1. an O vacancy near the interface of amorphous HfO2 on amorphous SiO2 (model 2), 1.0 Å into the amorphous HfO2 from interface 1: TASK (remark: one site in one model; the same calculation in HSE06 missed its lab check) transition level above valence band of amorphous HfO2 (+1/0) 3.52 eV
2. near-interfacial O_i defect in an a-HfO₂/a-Al₂O₃ stack, 4.9 Å from interface 1 in a-Al₂O₃, coordinated by 2 Al and 1 O in the 0 charge state and by 3 Al in the -2 charge state: HISS (remark: one site in one model; a metastable level in HSE06; the defect moves or rebonds away from this site; not converged with the cell's size; its depth differs with its charge; the same calculation in HSE06 missed its lab check) transition level above valence band of amorphous HfO2 (0/-1) 2.92 eV, transition level above valence band of amorphous HfO2 (-1/-2) 2.34 eV